Calculations on ScIn2N3 (Immm) with DFT (r2SCAN) yield a cell volume per atom of 12.2 A^3/atom.
Calculations on a neutral strontium vacancy (VSr) (next to 2 Pd and 4 Zn) in Sr4PdZn3 (Pmm2) (calculated in a cell of 32 atoms) with hybrid DFT (HSE06) yield a DOS near EF (about ±0.4 eV) of 0.560 states/eV per atom.
Calculations on a neutral selenium vacancy (VSe) (site 2 of 4) in Mo4SSe4Te3 (Cm) (pure-element reservoirs, 24-atom supercell) with rVV10 yield a defect formation enthalpy ΔHf of 3.11 eV.
Calculations on the (0 1 0) face of Pb4SnS3Se2 (Imm2) (film thickness 11.9 Å) with DFT (PBEsol) yield a surface energy γ of 0.19 J m-2.